DFT (PBE) predicts that Sb2O3 (#12) has a net magnetization of 0.0 μB/atom. r2SCAN meta-GGA gives Eu2Cu2SiAs (#7) a net magnetization of 2.3 μB/atom.